First-principles data

- IrSiS in P21/c, electrons: HSE06 + SOC Seebeck coefficient at 600 K and a carrier concentration of 1e+18 cm⁻³ -710 uV/K, Seebeck coefficient at 600 K and a carrier concentration of 1e+19 cm⁻³ -512 uV/K, Seebeck coefficient at 600 K and a carrier concentration of 1e+20 cm⁻³ -315 uV/K, Seebeck coefficient at 600 K and a carrier concentration of 1e+21 cm⁻³ -129 uV/K
- cubic LaGaF$_{6}$ in Fm-3m, #225, hole carriers: HSE06 + SOC (remark: The holes are so heavy that they may hop rather than move in bands, which the calculation assumes) Seebeck coefficient at 600 K and a carrier concentration of 1e+18 cm⁻³ 912 uV/K, Seebeck coefficient at 600 K and a carrier concentration of 1e+19 cm⁻³ 714 uV/K, Seebeck coefficient at 600 K and a carrier concentration of 1e+20 cm⁻³ 516 uV/K, Seebeck coefficient at 600 K and a carrier concentration of 1e+21 cm⁻³ 318 uV/K
- rhombohedral LaZr$_{3}$F$_{15}$ in R3m, #160, conduction electrons: r2SCAN + SOC (remark: The electrons are so heavy that they may hop rather than move in bands, which the calculation assumes) Seebeck coefficient at 600 K and a carrier concentration of 1e+18 cm⁻³ -833 uV/K, Seebeck coefficient at 600 K and a carrier concentration of 1e+19 cm⁻³ -635 uV/K, Seebeck coefficient at 600 K and a carrier concentration of 1e+20 cm⁻³ -436 uV/K, Seebeck coefficient at 600 K and a carrier concentration of 1e+21 cm⁻³ -236 uV/K
- rhombohedral TlLuS$_{2}$ in R-3m, #166, hole carriers: HSE06 + SOC Seebeck coefficient at 600 K and a carrier concentration of 1e+18 cm⁻³ 468 uV/K, Seebeck coefficient at 600 K and a carrier concentration of 1e+19 cm⁻³ 273 uV/K, Seebeck coefficient at 600 K and a carrier concentration of 1e+20 cm⁻³ 108 uV/K
- monoclinic AgCdGaTe$_{3}$ in Cm, #8, hole carriers: HSE06 + SOC Seebeck coefficient at 600 K and a carrier concentration of 1e+18 cm⁻³ 518 uV/K, Seebeck coefficient at 600 K and a carrier concentration of 1e+19 cm⁻³ 328 uV/K, Seebeck coefficient at 600 K and a carrier concentration of 1e+20 cm⁻³ 164 uV/K, Seebeck coefficient at 600 K and a carrier concentration of 1e+21 cm⁻³ 50 uV/K
- Li2Nb4O11 in C2/c, electrons: r2SCAN + SOC Seebeck coefficient at 600 K and a carrier concentration of 1e+18 cm⁻³ -708 uV/K, Seebeck coefficient at 600 K and a carrier concentration of 1e+19 cm⁻³ -510 uV/K, Seebeck coefficient at 600 K and a carrier concentration of 1e+20 cm⁻³ -312 uV/K, Seebeck coefficient at 600 K and a carrier concentration of 1e+21 cm⁻³ -119 uV/K
- monoclinic HgZnSe$_{2}$ in Cm, #8, conduction electrons: HSE06 + SOC Seebeck coefficient at 600 K and a carrier concentration of 1e+18 cm⁻³ -268 uV/K, Seebeck coefficient at 600 K and a carrier concentration of 1e+19 cm⁻³ -109 uV/K
- AgInW2O8 in P2/c, electrons: HSE06 + SOC Seebeck coefficient at 600 K and a carrier concentration of 1e+18 cm⁻³ -791 uV/K, Seebeck coefficient at 600 K and a carrier concentration of 1e+19 cm⁻³ -592 uV/K, Seebeck coefficient at 600 K and a carrier concentration of 1e+20 cm⁻³ -394 uV/K, Seebeck coefficient at 600 K and a carrier concentration of 1e+21 cm⁻³ -196 uV/K
- AuIrSe2 in R-3m, holes: r2SCAN + SOC (remark: The undoped crystal's own electrons and holes change the coefficient by 10 μV/K or more up to 10¹⁸ per cm³ at 600 K and up to 10¹⁹ at 900 K, and the second set's often at heavier doping and lower temperature too. Those values, of which some even have their sign reversed, hang on the gap, and on giving electrons and holes the same relaxation time. r2SCAN usually makes a gap too narrow. HSE06 gives these bands a gap of 1.40 eV) Seebeck coefficient at 600 K and a carrier concentration of 1e+18 cm⁻³ 644 uV/K, Seebeck coefficient at 600 K and a carrier concentration of 1e+19 cm⁻³ 492 uV/K, Seebeck coefficient at 600 K and a carrier concentration of 1e+20 cm⁻³ 294 uV/K, Seebeck coefficient at 600 K and a carrier concentration of 1e+21 cm⁻³ 107 uV/K
- orthorhombic CuGaO$_{2}$ in Pna2$_{1}$, #33, conduction electrons: HSE06 + SOC Seebeck coefficient at 600 K and a carrier concentration of 1e+18 cm⁻³ -491 uV/K, Seebeck coefficient at 600 K and a carrier concentration of 1e+19 cm⁻³ -296 uV/K, Seebeck coefficient at 600 K and a carrier concentration of 1e+20 cm⁻³ -121 uV/K
- orthorhombic Cs$_{2}$PdSb$_{2}$ in Cmcm, #63, hole carriers: r2SCAN + SOC (remark: The undoped crystal's own electrons and holes change the coefficient by 10 μV/K or more up to 10¹⁹ per cm³ at 900 K, and the second set's often at heavier doping and lower temperature too. Those values, of which some even have their sign reversed, hang on the gap, and on giving electrons and holes the same relaxation time. HSE06 gives these bands a gap of 1.23 eV) Seebeck coefficient at 600 K and a carrier concentration of 1e+18 cm⁻³ 723 uV/K, Seebeck coefficient at 600 K and a carrier concentration of 1e+19 cm⁻³ 533 uV/K, Seebeck coefficient at 600 K and a carrier concentration of 1e+20 cm⁻³ 336 uV/K, Seebeck coefficient at 600 K and a carrier concentration of 1e+21 cm⁻³ 148 uV/K
- cubic LiMg$_{2}$Tl in Fm-3m, #225, conduction electrons: HSE06 + SOC Seebeck coefficient at 600 K and a carrier concentration of 1e+18 cm⁻³ -12 uV/K, Seebeck coefficient at 600 K and a carrier concentration of 1e+19 cm⁻³ -12 uV/K, Seebeck coefficient at 600 K and a carrier concentration of 1e+20 cm⁻³ -13 uV/K, Seebeck coefficient at 600 K and a carrier concentration of 1e+21 cm⁻³ -17 uV/K
- orthorhombic Ag$_{2}$HgGeTe$_{2}$S$_{2}$ in Fmm2, #42, conduction electrons: HSE06 + SOC Seebeck coefficient at 600 K and a carrier concentration of 1e+18 cm⁻³ -304 uV/K, Seebeck coefficient at 600 K and a carrier concentration of 1e+19 cm⁻³ -158 uV/K, Seebeck coefficient at 600 K and a carrier concentration of 1e+20 cm⁻³ -84 uV/K
- cubic Cs$_{2}$KSmCl$_{6}$ in Fm-3m, #225, hole carriers: r2SCAN + SOC Seebeck coefficient at 600 K and a carrier concentration of 1e+18 cm⁻³ 799 uV/K, Seebeck coefficient at 600 K and a carrier concentration of 1e+19 cm⁻³ 600 uV/K, Seebeck coefficient at 600 K and a carrier concentration of 1e+20 cm⁻³ 402 uV/K, Seebeck coefficient at 600 K and a carrier concentration of 1e+21 cm⁻³ 202 uV/K
- Al2GeO in I-42d, electrons: HSE06 + SOC Seebeck coefficient at 600 K and a carrier concentration of 1e+18 cm⁻³ 10 uV/K, Seebeck coefficient at 600 K and a carrier concentration of 1e+19 cm⁻³ 8 uV/K, Seebeck coefficient at 600 K and a carrier concentration of 1e+20 cm⁻³ -22 uV/K, Seebeck coefficient at 600 K and a carrier concentration of 1e+21 cm⁻³ -31 uV/K
- monoclinic AgPdO$_{2}$ in P2/m, #10, conduction electrons: HSE06 + SOC Seebeck coefficient at 600 K and a carrier concentration of 1e+18 cm⁻³ -628 uV/K, Seebeck coefficient at 600 K and a carrier concentration of 1e+19 cm⁻³ -430 uV/K, Seebeck coefficient at 600 K and a carrier concentration of 1e+20 cm⁻³ -235 uV/K, Seebeck coefficient at 600 K and a carrier concentration of 1e+21 cm⁻³ -81 uV/K